Calculated properties

compound; space group; theory; density of states at the Fermi level [per eV per atom]
tetragonal MnLa2Sb4; P-4m2; r2SCAN+rVV10; 0.33
HfMn2B2; I4/mmm; r2SCAN; 0.50
V4MnFe; C2/m; r2SCAN; 0.59
tetragonal AuRu2La5; I4/mcm; r2SCAN; 0.70
rhombohedral Cu9ZrHf2; R-3m; r2SCAN; 0.70
monoclinic AlV2Ti2; C2/m; r2SCAN; 0.55
Sr2AgAu3As4; P-4m2; r2SCAN; 0.36
hexagonal TlNd2; P63/mmc; r2SCAN; 0.82
monoclinic Ag7Sr3Sb4; C2/m; r2SCAN; 0.13
CrRh5Cu2; I4/mmm; r2SCAN; 0.86
Hf8Ni21; P-1; r2SCAN; 0.64
orthorhombic MnVAs; Pnma; r2SCAN; 0.34